DFT-r2SCAN gives Nd3UO6Cl3 [P6_3/m, #176] a ⟨V_Bader⟩(Nd) of 16.5 Å³, a ⟨V_Bader⟩(U) of 14.0 Å³, a ⟨V_Bader⟩(O) of 12.2 Å³ and a ⟨V_Bader⟩(Cl) of 25.5 Å³.
DFT-r2SCAN gives MgIr2Sn [P4/mmm, #123] a ⟨V_Bader⟩(Mg) of 5.0 Å³, a ⟨V_Bader⟩(Ir) of 22.3 Å³ and a ⟨V_Bader⟩(Sn) of 13.7 Å³.
r2SCAN+rVV10 gives La2SnTe [R-3m] a ⟨V_Bader⟩(La) of 25.2 Å³, a ⟨V_Bader⟩(Sn) of 45.0 Å³ and a ⟨V_Bader⟩(Te) of 44.7 Å³.
r2SCAN+U predicts that tetragonal NiCr2O4 has a ⟨V_Bader⟩(Ni) of 10.9 Å³, a ⟨V_Bader⟩(Cr) of 7.6 Å³ and a ⟨V_Bader⟩(O) of 11.5 Å³.
DFT-r2SCAN predicts that CaWB4 [P6/mmm, #191] has a ⟨V_Bader⟩(Ca) of 11.7 Å³, a ⟨V_Bader⟩(W) of 12.1 Å³ and a ⟨V_Bader⟩(B) of 9.0 Å³.
DFT-r2SCAN predicts that KLa2RuO6 [P2_1/c, #14] has a ⟨V_Bader⟩(K) of 16.5 Å³, a ⟨V_Bader⟩(La) of 19.1 Å³, a ⟨V_Bader⟩(Ru) of 9.8 Å³ and a ⟨V_Bader⟩(O) of 14.0 Å³.
DFT-r2SCAN gives CaMgAu4Sn2 [R-3m, #166] a ⟨V_Bader⟩(Ca) of 13.7 Å³, a ⟨V_Bader⟩(Mg) of 5.7 Å³, a ⟨V_Bader⟩(Au) of 26.4 Å³ and a ⟨V_Bader⟩(Sn) of 21.7 Å³.
r2SCAN+rVV10 gives Rb2ThTe3 [C2/m] a ⟨V_Bader⟩(Rb) of 30.0 Å³, a ⟨V_Bader⟩(Th) of 24.7 Å³ and a ⟨V_Bader⟩(Te) of 54.2 Å³.